First-principles data

DFT-r2SCAN predicts that H_i in a-In-Sn-O (In:Sn = 9:1) (remark: a learned potential made the glass; the activation energy is too high, to judge by measurements on In-Ga-Zn oxides) has a standard deviation over samples of the long-range migration barrier from the deepest site (charge +1) of 0.12 eV. DFT-r2SCAN predicts that H at an interstitial site in amorphous In-Ga-Sn oxide (In:Ga:Sn = 4:1:1 at. ratio) (remark: a learned potential made the glass; the activation energy is too high, to judge by measurements on In-Ga-Zn oxides) has a standard deviation over samples of the long-range migration barrier from the deepest site (charge +1) of 0.11 eV. DFT-r2SCAN gives interstitial H in amorphous In-Al-Zn oxide (In:Al:Zn = 3:1:2) (remark: a learned potential made the glass; the activation energy is too high, to judge by measurements on In-Ga-Zn oxides) a standard deviation over samples of the long-range migration barrier from the deepest site (charge +1) of 0.15 eV. HISS gives H at an interstitial site in amorphous In-Ga-Zn oxide (In:Ga:Zn = 10:1:1 at. ratio) (remark: a learned potential made the glass; the activation energy is too high, to judge by measurements) a standard deviation over samples of the long-range migration barrier from the deepest site (charge +1) of 0.16 eV. DD-PBE0 predicts that interstitial H in amorphous Sn-Zn oxide (Sn:Zn = 1:1) (remark: a learned potential made the glass; the activation energy is too high, to judge by measurements on In-Ga-Zn oxides) has a standard deviation over samples of the long-range migration barrier from the deepest site (charge +1) of 0.12 eV.